Calculated properties

- MgPd14Al (P4/mmm): r2SCAN number of 4d electrons per palladium atom in filled states 9.3, centre of gravity of the occupied Pd 4d states with respect to the Fermi energy -2.58 eV, number of 3p electrons per aluminum atom in filled states 2.0, centre of gravity of the occupied Al 3p states with respect to the Fermi energy -3.91 eV
- Ba3PdAs4 (Immm): r2SCAN+rVV10 number of 5p electrons per barium atom in filled states 6.0, centre of gravity of the occupied Ba 5p states with respect to the Fermi energy -13.72 eV, number of 4d electrons per palladium atom in filled states 9.3, centre of gravity of the occupied Pd 4d states with respect to the Fermi energy -3.23 eV, number of 4s electrons per arsenic atom in filled states 1.7, centre of gravity of the occupied As 4s states with respect to the Fermi energy -10.59 eV
- K2MnBr2F2 (I4/mmm): r2SCAN+U number of 2p electrons per fluorine atom in filled states 5.8, barycentre of the filled part of the F 2p band referenced to the valence band edge E_v -3.74 eV
- Ti6AgSb2 (P-62m): r2SCAN number of 5p electrons per antimony atom in filled states 3.8, centre of gravity of the occupied Sb 5p states with respect to the Fermi energy -3.85 eV
- Sc3Co2NiSn3 (P-62m): r2SCAN number of 3d electrons per scandium atom in filled states 2.0, centre of gravity of the occupied Sc 3d states with respect to the Fermi energy -1.87 eV, number of 3d electrons per cobalt atom in filled states 7.9, centre of gravity of the occupied Co 3d states with respect to the Fermi energy -1.60 eV, number of 3d electrons per nickel atom in filled states 8.9, centre of gravity of the occupied Ni 3d states with respect to the Fermi energy -2.12 eV
- Ba2InNpS6 (P21/c): r2SCAN+rVV10 number of 5p electrons per barium atom in filled states 6.0, barycentre of the filled part of the Ba 5p band referenced to the valence band edge E_v -12.21 eV, number of 5s electrons per indium atom in filled states 0.9, barycentre of the filled part of the In 5s band referenced to the valence band edge E_v -6.74 eV, number of 5p electrons per indium atom in filled states 1.6, number of 6d electrons per neptunium atom in filled states 2.7
- Ag12Zn3Al (P4/mmm): r2SCAN number of 4d electrons per silver atom in filled states 9.9, centre of gravity of the occupied Ag 4d states with respect to the Fermi energy -5.14 eV, number of 3d electrons per zinc atom in filled states 10, centre of gravity of the occupied Zn 3d states with respect to the Fermi energy -7.73 eV, number of 3p electrons per aluminum atom in filled states 2.7, centre of gravity of the occupied Al 3p states with respect to the Fermi energy -3.51 eV
- C8H23Cl2N3V (Cc): r2SCAN+rVV10 number of 2p electrons per carbon atom in filled states 3.0, barycentre of the filled part of the C 2p band referenced to the valence band edge E_v -6.03 eV, number of 3p electrons per chlorine atom in filled states 5.6, barycentre of the filled part of the Cl 3p band referenced to the valence band edge E_v -3.19 eV
- ScVSn (P4/nmm): r2SCAN number of 5p electrons per tin atom in filled states 3.4, centre of gravity of the occupied Sn 5p states with respect to the Fermi energy -2.52 eV
- W2MoSe4S2 (P3m1): r2SCAN+rVV10 number of 5d electrons per tungsten atom in filled states 4.9, barycentre of the filled part of the W 5d band referenced to the valence band edge E_v -3.52 eV, number of 4d electrons per molybdenum atom in filled states 5.2, barycentre of the filled part of the Mo 4d band referenced to the valence band edge E_v -2.95 eV, number of 4p electrons per selenium atom in filled states 4.2, barycentre of the filled part of the Se 4p band referenced to the valence band edge E_v -3.52 eV
- Li2TlMnCl8 (P-1): r2SCAN+U number of 6s electrons per thallium atom in filled states 1.0, barycentre of the filled part of the Tl 6s band referenced to the valence band edge E_v -5.98 eV, number of 6p electrons per thallium atom in filled states 1.3, number of 3d electrons per manganese atom in filled states 5.0, barycentre of the filled part of the Mn 3d band referenced to the valence band edge E_v -3.54 eV, number of 3p electrons per chlorine atom in filled states 5.5
- La3NiSn (P6_3/mmc): r2SCAN number of 5d electrons per lanthanum atom in filled states 2.3, centre of gravity of the occupied La 5d states with respect to the Fermi energy -1.79 eV, number of 4f electrons per lanthanum atom in filled states 0.2, centre of gravity of the occupied La 4f states with respect to the Fermi energy -1.39 eV, number of 3d electrons per nickel atom in filled states 8.8, centre of gravity of the occupied Ni 3d states with respect to the Fermi energy -2.53 eV
- Pr2Fe12P7 (P3): r2SCAN number of 5d electrons per praseodymium atom in filled states 2.6, centre of gravity of the occupied Pr 5d states with respect to the Fermi energy -3.37 eV, number of 3d electrons per iron atom in filled states 6.8, centre of gravity of the occupied Fe 3d states with respect to the Fermi energy -2.75 eV, number of 3p electrons per phosphorus atom in filled states 3.9, centre of gravity of the occupied P 3p states with respect to the Fermi energy -5.03 eV
- Ag6S2F (C2/m): r2SCAN number of 4d electrons per silver atom in filled states 9.8, centre of gravity of the occupied Ag 4d states with respect to the Fermi energy -4.16 eV, number of 3p electrons per sulfur atom in filled states 4.9, centre of gravity of the occupied S 3p states with respect to the Fermi energy -3.58 eV, number of 2p electrons per fluorine atom in filled states 5.7, centre of gravity of the occupied F 2p states with respect to the Fermi energy -4.98 eV
- L21 ScCo2Ga: r2SCAN number of 3d electrons per scandium atom in filled states 2.1, centre of gravity of the occupied Sc 3d states with respect to the Fermi energy -1.91 eV, number of 3d electrons per cobalt atom in filled states 7.9, centre of gravity of the occupied Co 3d states with respect to the Fermi energy -1.42 eV, number of 4s electrons per gallium atom in filled states 1.2, centre of gravity of the occupied Ga 4s states with respect to the Fermi energy -6.98 eV
- C6H5BKN3 (P-1): r2SCAN+rVV10 number of 3p electrons per potassium atom in filled states 6.0, barycentre of the filled part of the K 3p band referenced to the valence band edge E_v -11.39 eV, number of 2p electrons per boron atom in filled states 2.2, barycentre of the filled part of the B 2p band referenced to the valence band edge E_v -5.31 eV, number of 2p electrons per carbon atom in filled states 2.8, barycentre of the filled part of the C 2p band referenced to the valence band edge E_v -3.71 eV
- Zn2GaTaN4 (Pmn2_1): r2SCAN number of 5d electrons per tantalum atom in filled states 2.8, barycentre of the filled part of the Ta 5d band referenced to the valence band edge E_v -3.14 eV, number of 2p electrons per nitrogen atom in filled states 4.4, barycentre of the filled part of the N 2p band referenced to the valence band edge E_v -2.52 eV
- BaLaZn4 (P6/mmm): r2SCAN number of 5p electrons per barium atom in filled states 6.0, centre of gravity of the occupied Ba 5p states with respect to the Fermi energy -14.16 eV, number of 5d electrons per lanthanum atom in filled states 3.4, centre of gravity of the occupied La 5d states with respect to the Fermi energy -1.88 eV, number of 4f electrons per lanthanum atom in filled states 0.2, centre of gravity of the occupied La 4f states with respect to the Fermi energy -0.99 eV
- Cs8Au3HBr4 (R-3m): r2SCAN+rVV10 number of 5p electrons per cesium atom in filled states 6.0, barycentre of the filled part of the Cs 5p band referenced to the valence band edge E_v -8.15 eV, number of 5d electrons per gold atom in filled states 10, barycentre of the filled part of the Au 5d band referenced to the valence band edge E_v -1.98 eV, number of 1s electrons per hydrogen atom in filled states 1.6, barycentre of the filled part of the H 1s band referenced to the valence band edge E_v -0.05 eV
- Sr4LaFe4CrO15 (Cm): r2SCAN+U number of 5d electrons per lanthanum atom in filled states 1.1, barycentre of the filled part of the La 5d band referenced to the valence band edge E_v -2.90 eV, number of 4f electrons per lanthanum atom in filled states 0.2, barycentre of the filled part of the La 4f band referenced to the valence band edge E_v -1.95 eV, number of 3d electrons per iron atom in filled states 5.6, barycentre of the filled part of the Fe 3d band referenced to the valence band edge E_v -5.65 eV
- SrCu2Ga (P6_3/mmc): r2SCAN number of 3d electrons per copper atom in filled states 9.8, centre of gravity of the occupied Cu 3d states with respect to the Fermi energy -3.23 eV, number of 4s electrons per gallium atom in filled states 1.4, centre of gravity of the occupied Ga 4s states with respect to the Fermi energy -6.75 eV, number of 4p electrons per gallium atom in filled states 3.2, centre of gravity of the occupied Ga 4p states with respect to the Fermi energy -2.50 eV
- NiCoFeO4 (Imma): r2SCAN+U number of 3d electrons per nickel atom in filled states 8.2, barycentre of the filled part of the Ni 3d band referenced to the valence band edge E_v -2.69 eV, number of 3d electrons per cobalt atom in filled states 7.1, barycentre of the filled part of the Co 3d band referenced to the valence band edge E_v -2.85 eV, number of 3d electrons per iron atom in filled states 5.7, barycentre of the filled part of the Fe 3d band referenced to the valence band edge E_v -5.93 eV
- Ba2CaAg3Sn4 (P-4m2): r2SCAN number of 5p electrons per tin atom in filled states 3.4, centre of gravity of the occupied Sn 5p states with respect to the Fermi energy -1.72 eV
- Zr5Si2Te (I4/mcm): r2SCAN number of 5p electrons per tellurium atom in filled states 4.1, centre of gravity of the occupied Te 5p states with respect to the Fermi energy -4.87 eV